DFT results

When a substitutional Be impurity at the Ga site adjacent to a substitutional S impurity at the O site (Be$_{\mathrm{Ga}}$–S$_{\mathrm{O}}$) in β-gallia (charge +3, on the O site with 4 Ga at 1.87 to 2.07 Å and the Ga site with 6 O at 1.94 to 2.07 Å, atom: S with 2 O at 1.58 to 1.59 Å, 1 Be at 2.12 Å and 1 Ga at 2.48 Å, part of the defect) is calculated with DFT-r2SCAN, the Bader charge of S (ground state) is 1.19 e. When an interstitial S atom (S$_{\mathrm{i}}$) in platinum (space group Fm$\bar{3}$m, cubic) (another low site, S next to 6 Pt, 1.97 Å from the nearest ideal Pt site) is calculated with DFT-r2SCAN (remark: run without spin, though r2SCAN would give the crystal moments), the Bader charge of S is 0.07 e and the Bader volume of S is 9.5 Å³. We ran r2SCAN on r2SCAN+rVV10 geometries on an S atom (in C2H5S; bonded to C, and to Hf of the surface) of reacted EtSH (split into C2H5S (on Hf) and H (on O)) on pristine surface of amorphous HfO$_2$ (coverage 0.84 per nm²) (remark: one small patch, and a learned potential made the glass; other products may be lower) and found that its Bader charge of S (ground state) is -0.59 e, its Bader charge of S (with the core hole, counting its charge) is -0.32 e and its adsorbate's gain of Bader electrons with the core hole (which overstates the charge transfer) is 0.31. When a substitutional Cd impurity at the In site adjacent to a substitutional S impurity at the P site (Cd$_{\mathrm{In}}$–S$_{\mathrm{P}}$) in zinc-blende indium(III) phosphide (charge 0, atom: S with 3 In at 2.60 Å and 1 Cd at 2.70 Å, part of the defect) is calculated with DFT-r2SCAN, the Bader charge of S (ground state) is -0.88 e. When a surface S atom (bonded to H and Ge, and to In of the adsorbate; 0.2 Å below the adsorbate-free surface's top heavy atom) beside the adsorbed product of the step S-H* + InMe3 → S-InMe2* + CH4 on (SH + H)/Ge(100)-(2×1) (one pair per dimer, all SH on one side of the row) (coverage 0.78 per nm²) is calculated with r2SCAN on r2SCAN+rVV10 geometries (remark: the product may have lower forms), the Bader charge of S (ground state) is -0.41 e and the Bader charge of S (with the core hole, counting its charge) is -0.31 e. When O on C's site next to S on C's site in 4H-SiC (space group P63mc) (4H polytype, charge 0, on the C site with 4 Si at 1.89 Å and the C site with 4 Si at 1.88 to 1.90 Å, atom: S with 4 Si at 2.12 to 2.58 Å and 1 O at 2.44 Å, part of the defect) is calculated with DFT-r2SCAN, the Bader charge of S (ground state) is -1.52 e. When a substitutional Be impurity at the Ga site adjacent to a substitutional S impurity at the N site (Be$_{\mathrm{Ga}}$–S$_{\mathrm{N}}$) in wurtzite gallium(III) nitride (charge 0, atom: S with 1 Be at 2.14 Å and 3 Ga at 2.24 to 2.25 Å, part of the defect) is calculated with DFT-r2SCAN, the Bader charge of S (ground state) is -1.10 e. We ran r2SCAN on r2SCAN+rVV10 geometries on a surface S atom (bonded to H and Zn; accepting an H bond from N, donating an H bond to S; 0.3 Å above the adsorbate-free surface's top heavy atom) beside reacted HNMe2 (turned into C2H8N (with H from the slab, with no bond to the surface)) on zinc-blende ZnS(110), with one H2S for each top Zn, a third of them split into SH and H (coverage 0.82 per nm²) (remark: the surface is metastable, as it has a lower form; other products may be lower) and found that its Bader charge of S (ground state) is -0.56 e and its Bader charge of S (with the core hole, counting its charge) is -0.34 e. When S migration by the interstitial mechanism in MoSi2 (space group I4/mmm) (at the highest saddle for diffusion in three dimensions, S next to 4 Si and 4 Mo) is calculated with DFT-r2SCAN, the Bader charge of S is -1.93 e and the Bader volume of S is 16.6 Å³. When S on N's site next to Si on Al's site in wurtzite AlN (space group P63mc) (charge 0, atom: S with 3 Al at 2.20 to 2.24 Å and 1 Si at 2.50 Å, part of the defect) is calculated with DFT-r2SCAN, the Bader charge of S (ground state) is -1.63 e. When an interstitial S atom (S$_{\mathrm{i}}$) in rhodium silicide (space group Pnma, orthorhombic) (most stable site, S next to 1 Si and 3 Rh, host Si displaced off the lattice sites) is calculated with DFT-r2SCAN, the Bader charge of S is -0.78 e and the Bader volume of S is 14.5 Å³.